## polar orthorhombic (Pca21) Hf0.5Zr0.5O2 with Ca on 3.12% of the cation sites and compensating vacancies on 1.56% of the O sites, on a (111) polar-phase template at -3% epitaxial strain, in its own energetically favored orientation, one Zr16Hf15CaO63 quasirandom configuration
HSE06 on r2SCAN+rVV10 geometries results
remark: not checked against measurements
highest occupied level relative to that of the polar Pca2_1 film, aligned at the anions: 0.00 eV
conduction-band offset relative to the polar Pca21 film (anion-aligned): -0.02 eV

## alpha-quartz silicon dioxide (P3221), Ir_i, total magnetic moment 0 μB for q = +3 and 1 μB for q = +2, metastable configuration at q = +2
hybrid DFT (HSE06) results
remark: an unsure charge correction
(3+/2+) level relative to the valence band maximum: 0.34 eV
(3+/2+) level's depth below the conduction band minimum: 7.49 eV

## oxygen-vacancy–hydrogen complex near the interface of an amorphous HfO2 film on amorphous In3GaZn2O8, 0.1 angstroms inside the HfO2 (amorphous) from interface 1
DFT (r2SCAN) results
remark: one site in one model; one charge is only metastable; the glass itself may hold the carrier; the passivant doesn't stay bonded at the defect; includes a wider rearrangement of the stack; the same calculation in HSE06 missed its lab check
thermodynamic charge-state transition energy (+3/+1) measured from the valence band top of amorphous In3GaZn2O8: 1.97 eV
thermodynamic charge-state transition energy (+2/+1) measured from the valence band top of amorphous In3GaZn2O8: -0.35 eV

## IGZO (R3m), N_O, at the 3a Wyckoff position, CN = 3 (Ga), d_avg = 1.91 Å, growth conditions most favourable for incorporation, Δμ(N) = -1.03 eV, Δμ(O) = -3.07 eV, zero = pure element
r2SCAN with HSE06 band edges results
remark: not converged with the cell's size; not checked against measurements
defect formation energy at the valence band maximum (q = +1): 1.66 eV

## Mo(NMe2)4 adsorbed on bare Co(0001), molecular adsorption, coverage 0.68 nm⁻²
r2SCAN+rVV10 results
E_def,surf: 0.68 eV
E(adsorbate in adsorbed geometry) − E(relaxed free adsorbate): 2.83 eV
interaction energy of adsorbate and substrate frozen in their adsorbed geometries: -6.44 eV
dispersion component of the adsorption energy from the nonlocal correlation functional: -1.31 eV

## gas-phase dissociative ionization e⁻ + GaCpMe2 → GaMe2⁺ + Cp + 2 e⁻
ωB97M-V//ωB97X-D3(BJ) results
remark: not checked against measurements
thermochemical threshold at 0 K: 8.80 eV

## the gas-phase dissociative electron attachment e⁻ + MoF2 → MoF + F⁻
r2SCAN-D4//ωB97X-D3(BJ) results
remark: not checked against measurements
thermochemical threshold at 0 K: 1.96 eV

## Pt2Al3 (P-3m1), Pt_Al, Wyckoff site with 1 equivalent positions per conventional cell, oriented site-symmetry symbol -3m.
DFT (r2SCAN) results
relaxation volume in a 135-site supercell: 4.0 Å³
Bader charge of the Pt antisite atom: -0.88 e

## Al (Fm-3m), La on Al's site at the intrinsic stacking fault on (111)
r2SCAN (VASP) results
remark: this method missed its lab check
change in fault energy per 1% of sites, estimated for a dilute random solid solution: -33.6 mJ/m²

## W(110) (clean surface), reaction Ru(tmm)(CO)3 → Ru(tmm)(CO)2* + CO* (Ru(tmm)(CO)3 = tricarbonyl(trimethylenemethane)ruthenium) at a full inhibitor layer of acetic acid (bound by AcOH → C2H3O2* + ½ H2; 7.4 per nm²), less one molecule per cell,, surface cell area 1.48 nm²
rev-vdW-DF2//r2SCAN+rVV10 results
remark: not checked against measurements; a lower path may exist; an unconfirmed saddle; the inhibitors move aside, over an unknown barrier
ΔETS (vs. separated reactants): 2.19 eV
ΔE‡ (from the adsorbed state): 2.44 eV
inhibitor-induced shift in transition-state energy (inhibited minus uninhibited surface, each at its best site): 7.11 eV

## wurtzite Al0.67Sc0.33N containing 8.33 at.% yttrium relative to total cations, (0001) layer under equibiaxial strain of 0%, one Al28Sc16Y4N48 special quasi-random cell, domain-wall-free polarity inversion through the h-BN-like layered structure
DFT (r2SCAN) results
remark: not checked against measurements
energy barrier to polarisation reversal, ΔEb: 234.4 meV per formula unit
energy of the switched state relative to the initial state, with the dopant sites unchanged: 4.2 meV per formula unit

## amorphous In-Ga-Zn oxide (In:Ga:Zn = 1:2:1), O atom (of a hydroxyl; neighbours In at 2.17 Å (which has 6 O), In at 2.21 Å (6 O), In at 2.63 Å (5 O); H at 0.972 Å; 0.97 Å from the defect) at an O vacancy holding two H (charge +2; as one H on metal and a hydroxyl; the missing O was bonded to 2 In, 1 Ga and 1 Zn; nearest metals Zn at 2.0 Å, Ga at 2.1 Å, In at 2.5 Å, In at 2.9 Å and Ga at 3.2 Å)
r2SCAN ΔSCF results
remark: a learned potential made the glass; without the cell's charged background, about 0.2 eV higher per unit of positive charge
ΔEB(O 1s) with respect to the pristine-film O average: 1.40 eV